Simulation summary

r²SCAN+rVV10 gives CePtBi (F-43m) (at 600 K) an upper cut-off frequency enclosing 50% of the integrated spectral thermal conductivity κ(ω) of 38 cm⁻¹ and an upper cut-off frequency enclosing 90% of the integrated spectral thermal conductivity κ(ω) of 88 cm⁻¹.

r²SCAN+U predicts that Mg3Ni5O8 (R-3m) (300 K) has an upper cut-off frequency enclosing 50% of the integrated spectral thermal conductivity κ(ω) of 91 cm⁻¹ and an upper cut-off frequency enclosing 90% of the integrated spectral thermal conductivity κ(ω) of 247 cm⁻¹.

r²SCAN gives GaAl2N3 (Cm) (600 K) an upper cut-off frequency enclosing 50% of the integrated spectral thermal conductivity κ(ω) of 104 cm⁻¹ and an upper cut-off frequency enclosing 90% of the integrated spectral thermal conductivity κ(ω) of 303 cm⁻¹.

r²SCAN gives Cu3AsS4 (I-42m) (at 300 K) an upper cut-off frequency enclosing 50% of the integrated spectral thermal conductivity κ(ω) of 42 cm⁻¹ and an upper cut-off frequency enclosing 90% of the integrated spectral thermal conductivity κ(ω) of 75 cm⁻¹.

r²SCAN predicts that ZnAl10O16 (R3m) (600 K) has an upper cut-off frequency enclosing 50% of the integrated spectral thermal conductivity κ(ω) of 103 cm⁻¹ and an upper cut-off frequency enclosing 90% of the integrated spectral thermal conductivity κ(ω) of 264 cm⁻¹.

r²SCAN predicts that Nb2Ir2GaSb (I-42d) (600 K) has an upper cut-off frequency enclosing 50% of the integrated spectral thermal conductivity κ(ω) of 66 cm⁻¹ and an upper cut-off frequency enclosing 90% of the integrated spectral thermal conductivity κ(ω) of 143 cm⁻¹.

r²SCAN gives K2Li14Zr3O14 (Immm) (300 K) an upper cut-off frequency enclosing 50% of the integrated spectral thermal conductivity κ(ω) of 56 cm⁻¹ and an upper cut-off frequency enclosing 90% of the integrated spectral thermal conductivity κ(ω) of 251 cm⁻¹.

r²SCAN+U gives alpha-MnMoO4-type CrVO4 (C2/m) (300 K) an upper cut-off frequency enclosing 50% of the integrated spectral thermal conductivity κ(ω) of 74 cm⁻¹ and an upper cut-off frequency enclosing 90% of the integrated spectral thermal conductivity κ(ω) of 218 cm⁻¹.